DFT results

With evGW0@r2SCAN, we obtain for orthorhombic Al<sub>2</sub>GaBAs<sub>4</sub> (Pmm2) a calculated E<sub>gap</sub> of 1.50 eV.
With TPSS, we obtain for orthorhombic MgZnO<sub>2</sub> (Pmn2<sub>1</sub>) a calculated E<sub>gap</sub> of 1.83 eV. In the lab, Mg0.5Zn0.5O (alloy) shows a band gap of 4.5 eV (film, metastable solid solution).
Calculations on trigonal HgB<sub>2</sub>C<sub>8</sub>As<sub>8</sub> (P-3m1) with rVV10 (remark: doubtful: the gap is so narrow that the bands may be crossed or inverted) yield a calculated E<sub>gap</sub> of 0.11 eV.
Calculations on rhombohedral Pb<sub>5</sub>SSe<sub>3</sub>Te (R3m) with DFT-HSE06 yield a calculated E<sub>gap</sub> of 0.84 eV.
Calculations on Hf4AuSnN2 (P-6m2) with DFT-PBEsol yield a calculated E<sub>gap</sub> of 0.00 eV.
Calculations on trigonal Ge<sub>3</sub>SeTe<sub>2</sub> (P3m1) (+2.4% (0001) biaxial strain, out-of-plane dimension fixed) with TASK yield a calculated E<sub>gap</sub> of 0.98 eV.
With MGGAC, we obtain for monoclinic Fr<sub>2</sub>Rb<sub>3</sub>KH<sub>6</sub> (Cm) a calculated E<sub>gap</sub> of 3.24 eV.
With HSEsol, we obtain for trigonal HfMoS<sub>3</sub>Te (P3m1) (+1.6% isotropic strain within the (0001) plane) a calculated E<sub>gap</sub> of 0.00 eV.
Calculations on cubic LiZrPdAl (F-43m) with PBE0 yield a calculated E<sub>gap</sub> of 1.71 eV.
Calculations on Cd2Zr3O8 (C2/m) with PBE0 yield a calculated E<sub>gap</sub> of 5.56 eV.
With M06-HF, we obtain for orthorhombic Na<sub>2</sub>Al<sub>2</sub>Po<sub>3</sub>Te (Fmm2) a calculated E<sub>gap</sub> of 6.02 eV.
Calculations on trigonal MgHg<sub>2</sub>Zn<sub>3</sub>Te<sub>6</sub> (P3m1) (uniaxial [0001] strain of -3.6%) with DFT-HSE06 yield a calculated E<sub>gap</sub> of 1.25 eV.
With DFT-HSE06, we obtain for tetragonal KRbLi<sub>2</sub>Te<sub>2</sub> (P4mm) a calculated E<sub>gap</sub> of 3.15 eV.
Calculations on orthorhombic Ga<sub>5</sub>AlP<sub>4</sub>Bi<sub>2</sub> (Pmm2) with DFT-HSE06 yield a calculated E<sub>gap</sub> of 0.34 eV.
Calculations on AgAsO3 (R-3) with DFT-HSE06 yield a calculated E<sub>gap</sub> of 2.18 eV.
Calculations on tetragonal Sr<sub>2</sub>Fe<sub>2</sub>OS<sub>2</sub>Cl<sub>2</sub> (I4/mmm) (+2% strain along [001], no Poisson relaxation) with v2-sregTM yield a calculated E<sub>gap</sub> of 0.00 eV.
With DFT-PBEsol, we obtain for cubic Be<sub>4</sub>Se<sub>3</sub>O (P-43m) a calculated E<sub>gap</sub> of 1.44 eV.
With r2SCAN+D3(BJ)-ATM, we obtain for rhombohedral Sc<sub>2</sub>ZnGeO<sub>6</sub> (R3) a calculated E<sub>gap</sub> of 4.19 eV.
With DD-RSH-CAM, we obtain for tetragonal InGa<sub>2</sub>P<sub>2</sub>As (I-4m2) (under 6 GPa pressure) a calculated E<sub>gap</sub> of 1.92 eV.
With TPSS, we obtain for tetragonal CaH<sub>2</sub> (calcium dihydride) (P4<sub>2</sub>/mnm) a calculated E<sub>gap</sub> of 3.20 eV.
Calculations on LaCuOTe (P4/nmm) with DFT-r2SCAN yield a calculated E<sub>gap</sub> of 1.49 eV. When LaCuOTe (P4/nmm) is measured, the band gap is 2.31 eV (298 K, bulk sample).
Calculations on Pt6Zn2N (Fm-3m) (on the lattice of Ni6Zn2N) with r2SCAN-L yield a calculated E<sub>gap</sub> of 0.00 eV.
With r2SCAN+rVV10, we obtain for tetragonal CaCuGa<sub>2</sub>Ge (I4mm) a calculated E<sub>gap</sub> of 0.00 eV.
Calculations on monoclinic C<sub>2</sub>SbO<sub>3</sub> (C2/m) with HSE06+D3 yield a calculated E<sub>gap</sub> of 3.54 eV.
With DFT-HSE06, we obtain for cubic NbPt<sub>2</sub> (Fd-3m) a calculated E<sub>gap</sub> of 0.00 eV.
Calculations on Ru4Al3Ge (Pmmm) with SCAN+rVV10 yield a calculated E<sub>gap</sub> of 0.00 eV.
Calculations on tetragonal Ir<sub>5</sub>CuAl<sub>4</sub> (P4/mmm) (fixed Ni<sub>5</sub>CuAl<sub>4</sub> cell) with SCAN yield a calculated E<sub>gap</sub> of 0.00 eV.
With DFT-HSE06, we obtain for monoclinic AlGaSb<sub>2</sub>O<sub>8</sub> (P2) (-0.5% isotropic strain within the (001) plane) a calculated E<sub>gap</sub> of 3.75 eV.
With BEEF-vdW, we obtain for rhombohedral Cd<sub>3</sub>Sb<sub>2</sub>S<sub>4</sub>Te<sub>2</sub> (R-3m) (fixed Ca<sub>3</sub>Sb<sub>2</sub>S<sub>4</sub>Te<sub>2</sub> cell) a calculated E<sub>gap</sub> of 0.56 eV.
Calculations on rhombohedral Cs<sub>2</sub>PbGeBr<sub>6</sub> (R-3) (under 3 GPa pressure) with TASK yield a calculated E<sub>gap</sub> of 1.65 eV.
With DFT-HSE06, we obtain for quartz-type aluminium arsenate a calculated E<sub>gap</sub> of 6.28 eV.
Calculations on orthorhombic Al<sub>3</sub>GaN<sub>2</sub>As<sub>2</sub> (Cmm2) with DFT-HSE06 yield a calculated E<sub>gap</sub> of 0.00 eV.